Simulation summary

1. Zr2BC [Cmcm], on the lattice of Zr2BN: rev-vdW-DF2 density of states within about 0.2 eV of the Fermi level 0.353 states/eV per atom